According to r2SCAN, ordered SrSn2Te0.5S2.5 (#5) (remark: doubtful: the cell and its end members may not have kept one structure) has a SrSn2Te3–SrSn2S3 mixing energy (Immm endmembers as reference) of 10.91 meV atom⁻¹.